Simulation summary

r²SCAN predicts that trigonal PtAs in P$\bar{3}$m1 has a length of lattice vector a of 3.837 Å, a unit-cell edge length c of 6.085 Å, a crystallographic density D$_x$ of 11.56 g/cc and a mean distance to the closest neighbouring atom of 2.412 Å.